DFT results

Au8AgZn6 (space group R-3), (0001) surface, 10.6 Å film by LDA (remark: doubtful: it includes the strain energy of another functional's geometry) -> E_surf 1.41 J/m^2
PdAu2Zn2 (space group R-3m), (0001) surface, 9.5 Å film by HSE06 (remark: doubtful: it includes the strain energy of another functional's geometry) -> E_surf 1.00 J/m^2
Hg2CdSSe2 (space group Cmc21), (100) surface, t_film = 12.8 Å by vdW-DF2 (remark: doubtful: it includes the strain energy of another functional's geometry) -> E_surf 0.19 J/m^2
PtCo4Fe (space group P6/mmm), (10-10) surface, t_film = 10.4 Å by r2SCAN -> E_surf 2.31 J/m^2
YC (space group C2/m), (010) surface, t_film = 3.5 Å by HSE12s (remark: doubtful: it includes the strain energy of another functional's geometry) -> E_surf 1.30 J/m^2
GeC (space group P-6m2), (11-20) surface, t_film = 8.0 Å by PET-MAD-S 1.6 (machine-learned potential) -> E_surf 1.99 J/m^2
SnCa2O4 (space group Pbam), (100) surface, t_film = 8.6 Å by r2SCAN+rVV10 -> E_surf 1.95 J/m^2
GaZnScCa (space group F-43m), (110) surface, t_film = 7.3 Å by r2SCAN+SOC (remark: doubtful: it includes the strain energy of another functional's geometry) -> E_surf 0.97 J/m^2
VZr2N2 (space group C2/m), (110) surface, t_film = 4.1 Å by PBEsol -> E_surf 2.70 J/m^2
Ge3C (space group Imm2), (100) surface, 9.3 Å film by HSE06 (remark: doubtful: it includes the strain energy of another functional's geometry) -> E_surf -0.04 J/m^2
Mo3WNb (space group I4mm), (110) surface, t_film = 8.9 Å by r2SCAN+SOC (remark: doubtful: it includes the strain energy of another functional's geometry) -> E_surf 3.01 J/m^2
Al9Nb2Ta (space group C2/m), (100) surface, t_film = 4.3 Å by PBEsol -> E_surf 2.36 J/m^2
TlSe-type InGaSe2 (space group I4/mcm), (100) surface, 8.1 Å film by TM (remark: doubtful: it includes the strain energy of another functional's geometry) -> E_surf 0.20 J/m^2
Hf3N2 (space group R-3c), (10-11) surface, t_film = 4.6 Å by MS-PBEl (remark: doubtful: it includes the strain energy of another functional's geometry) -> E_surf 2.16 J/m^2
InAuHf (space group Cmcm), (001) surface, t_film = 6.8 Å by r2SCAN+SOC (remark: doubtful: it includes the strain energy of another functional's geometry) -> E_surf 1.34 J/m^2
CuBaSbSe3 (space group P21/m), (010) surface, t_film = 4.1 Å by MACE-MPA-0 (machine-learned potential) -> E_surf 0.28 J/m^2